formula	space group	method	EFG tensor eigenvalue Vzz for Sr [×10²¹ V/m²]	(Vxx − Vyy)/Vzz at the Sr site	absolute value of eQV_zz/h at the strontium nucleus [MHz]	maximum strontium nuclear quadrupole resonance (NQR) frequency [MHz]	EFG tensor eigenvalue Vzz for Ge [×10²¹ V/m²]	(Vxx − Vyy)/Vzz at the Ge site
Sr2Zn3Al4Ge	P-4m2	DFT (r2SCAN)	-2.34	0.89	17.2	2.68	-7.44	0.00